Crystal & Method & Work of separation [J/m2] & Shortest nearest-neighbor distance across the interface [angstrom] & Interfacial dipole [eV] \\
\hline
CaP(10$\bar{1}$0)/GeSb$_2$Te$_4$(0001) & r2SCAN+rVV10 & 0.68 & 3.07 & -1.06 \\